Computed values

At the r²SCAN level, the zinc vanadium oxide ZnV2O4 (space group R3m) shows an a-axis lattice constant of 5.883 Å and a c of 14.80 Å.

At the r²SCAN level, AsGa2Sb (space group P1) shows a calculated gap between the highest occupied and lowest unoccupied levels of 0.000 eV.

At the GGA-PBEsol level, a (110) slab of Cu-Zn-Ga compound CuZn3Ga (space group Cmcm) (8.1 Å film) shows a workfunction of 4.3 eV.

According to HSE06, a (110) slab of Hf-Rh-Zn compound Hf2RhZn (space group P4/mmm) (9.3 Å film) has a workfunction of 4.2 eV.